Simulation summary

Within PBEsol, a single C atom adsorbed on Ti(0001) (remark: the program warned about an electronic state) is found to have a distance to the nearest Ti atom (at the easiest hop's saddle) of 1.95 Å, a height above the clean surface's outermost atom (at the easiest hop's saddle) of 0.94 Å and a magnitude of its Hirshfeld spin moment (at the easiest hop's saddle) of 0.00 μB.
Within r2SCAN+rVV10, one adsorbed H atom on the bare (100) surface of TiN (remark: the program warned about an electronic state) is found to have a distance to the nearest Ti atom (at the easiest hop's saddle) of 2.08 Å, a height above the clean surface's outermost atom (at the easiest hop's saddle) of 1.51 Å, a Bader charge (at the easiest hop's saddle) of -0.53 e and a magnitude of its Hirshfeld spin moment (at the easiest hop's saddle) of 0.00 μB.